Calculated properties

DD-r²SCAN predicts that Au on Si's site next to interstitial vanadium (V, which isn't a vacancy) in diamond cubic Si (Fd-3m) (net spin 2 μB at charge +2 and 1 μB at charge +1) (remark: may be a broken-symmetry spin state; such values missed their lab check) has a vertical emission energy if radiative (electron capture at charge +2) of 1.01 eV and a vertical photoionization energy (hole release from charge +2) of 0.14 eV.
HSE06 gives Nb on Ge's site in rutile GeO2 (P42/mnm) (net spin 0 μB at charge +1 and 1 μB at charge 0) (remark: such energies were too low in their lab check) a vertical emission energy if radiative (electron capture at charge +1) of 0.09 eV, a vertical photoionization energy (electron release from charge 0) of 1.71 eV, a vertical emission energy if radiative (hole capture at charge 0) of 2.07 eV and a vertical photoionization energy (hole release from charge +1) of 3.69 eV.
HSE06 gives an interstitial C atom (C_i) in m-zirconia (total spin moment of 0 μB in the +4 charge state and 1 μB in the +3 charge state, with a metastable structure in the +3 charge state) (remark: one charge is never the lowest (negative U); the host also self-traps holes; such energies were too low in their lab check) a vertical emission energy if radiative (hole capture at charge +3) of 1.09 eV and a vertical photoionization energy (hole release from charge +4) of 4.66 eV.
HISS predicts that the H-F pair (H_i–F_O) in HZO (No. 7) (1Hf+2Zr-coordinated O site (mean 2.11 Å), net spin polarization 0 μB in the 0 charge state and 1 μB in the -1 charge state) (remark: one charge is never the lowest (negative U); the host also self-traps holes; such values missed their lab check) has a vertical emission energy if radiative (hole capture at charge -1) of 4.82 eV.
HSE06 gives interstitial Al in alpha-Al2O3 (R-3c) (net spin 1 μB at charge +2 and 0 μB at charge +1) (remark: one charge is never the lowest (negative U); such energies were too low in their lab check) a vertical emission energy if radiative (electron capture at charge +2) of 0.24 eV, a vertical photoionization energy (electron release from charge +1) of 3.85 eV, a vertical emission energy if radiative (hole capture at charge +1) of 4.26 eV and a vertical photoionization energy (hole release from charge +2) of 7.88 eV.
HSE06 predicts that P on Ga's site in zinc-blende GaP (F-43m) (net spin 1 μB at charge +1 and 0 μB at charge 0) (remark: such energies were too low in their lab check) has a vertical emission energy if radiative (electron capture at charge +1) of 0.66 eV and a vertical photoionization energy (hole release from charge +1) of 1.59 eV.
r2SCAN predicts that a F dopant on a S site (F_S) in 2H-molybdenum disulfide (total magnetization (μB): 0 for q = +1, 1 for q = 0) (remark: such energies were too low in their lab check) has a vertical emission energy if radiative (electron capture at charge +1) of 0.29 eV, a vertical photoionization energy (electron release from charge 0) of 0.91 eV, a vertical emission energy if radiative (hole capture at charge 0) of 0.08 eV and a vertical photoionization energy (hole release from charge +1) of 0.70 eV.
r2SCAN predicts that the vacancy-Al pair (Vac_Ga–Al_Ga) in IGZO (No. 10) (cation-ordered cell, M = 0 μB at charge -1, M = 1 μB at charge -2, metastable structure in charge state -1) (remark: one charge is never the lowest (negative U); a lower electronic state was found; less sure for a partly filled level; such energies were too low in their lab check) has a vertical emission energy if radiative (electron capture at charge -1) of 1.05 eV and a vertical photoionization energy (hole release from charge -1) of 0.74 eV.
DD-r²SCAN gives the vacancy-C pair (Vac_O–C_Si) in quartz (silica) (No. 154) (total spin moment of 1 μB in the +1 charge state and 0 μB in the 0 charge state, with a metastable structure in the +1 charge state) (remark: one charge is never the lowest (negative U); such values missed their lab check) a vertical emission energy if radiative (electron capture at charge +1) of 2.25 eV, a vertical photoionization energy (electron release from charge 0) of 9.36 eV, a vertical emission energy if radiative (hole capture at charge 0) of 1.22 eV and a vertical photoionization energy (hole release from charge +1) of 8.33 eV.
DD-r²SCAN predicts that the vacancy-O pair (Vac_Ga–O_N) in hexagonal gallium nitride (total magnetization (μB): 2 for q = 0, 1 for q = -1) (remark: the spin is unsure; such values missed their lab check) has a vertical emission energy if radiative (electron capture at charge 0) of 1.32 eV, a vertical photoionization energy (electron release from charge -1) of 2.53 eV, a vertical emission energy if radiative (hole capture at charge -1) of 1.16 eV and a vertical photoionization energy (hole release from charge 0) of 2.37 eV.
HISS predicts that Zr on C's site in C (Fd-3m) (net spin 1 μB at charge +1 and 0 μB at charge 0) (remark: such values missed their lab check) has a vertical emission energy if radiative (electron capture at charge +1) of 4.96 eV, a vertical photoionization energy (electron release from charge 0) of 5.56 eV, a vertical emission energy if radiative (hole capture at charge 0) of 0.46 eV and a vertical photoionization energy (hole release from charge +1) of 1.05 eV.
HISS gives an Ir dopant on a Ti site (Ir_Ti) in tetragonal strontium titanate (total magnetization (μB): 2 for q = +1, 1 for q = 0) (remark: depends on the cell's size; may include a distortion of the host itself; such values missed their lab check) a vertical emission energy if radiative (electron capture at charge +1) of 1.10 eV, a vertical photoionization energy (electron release from charge 0) of 3.06 eV, a vertical emission energy if radiative (hole capture at charge 0) of 1.00 eV and a vertical photoionization energy (hole release from charge +1) of 2.96 eV.
DD-r²SCAN gives Re on In's site in bixbyite In2O3 (Ia-3) (on the In site with 6 O neighbours at a mean 2.18 Å, net spin 2 μB at charge +2 and 3 μB at charge +1, in a metastable form at charge +2) (remark: the host also self-traps holes; such values missed their lab check) a vertical emission energy if radiative (hole capture at charge +1) of 1.15 eV and a vertical photoionization energy (hole release from charge +2) of 3.11 eV.
HSE06 predicts that a C dopant on an O site (C_O) in hexagonal lanthanum oxide (total spin moment of 0 μB in the +4 charge state and 1 μB in the +3 charge state, with a metastable structure in the +3 charge state) (remark: it has rearranged away from the named sites; one charge is never the lowest (negative U); an unsure charge correction; such energies were too low in their lab check) has a vertical emission energy if radiative (electron capture at charge +4) of 0.58 eV and a vertical photoionization energy (electron release from charge +3) of 3.33 eV.
HSE06 gives a Mo dopant on a Ga site (Mo_Ga) in monoclinic gallium oxide (4-fold O-coordinated Ga site, mean distance 1.84 Å, total magnetic moment 0 μB for q = +3 and 1 μB for q = +2, metastable configuration for q = +2) (remark: the host also self-traps holes; such energies were too low in their lab check) a vertical emission energy if radiative (hole capture at charge +2) of 0.49 eV and a vertical photoionization energy (hole release from charge +3) of 3.00 eV.
DD-r²SCAN predicts that a Sc dopant on a Hf site (Sc_Hf) in polar orthorhombic hafnium oxide (No. 29) (total magnetization (μB): 2 for q = +1, 1 for q = 0) (remark: the same atoms are lower as another defect; such values missed their lab check) has a vertical emission energy if radiative (electron capture at charge +1) of 4.57 eV and a vertical photoionization energy (hole release from charge +1) of 2.30 eV.